Simulation summary

compound & functional & Hirshfeld charge at the Ta center of the product [e] & Hirshfeld charge at the Ge center of the product [e] \\
\hline
gas-phase insertion pathway from Ta(CH3)3Cl2 + GeH2 to Ta(GeH2CH3)(CH3)2Cl2 & ωB97X-D3(BJ) & 0.57 & 0.14 \\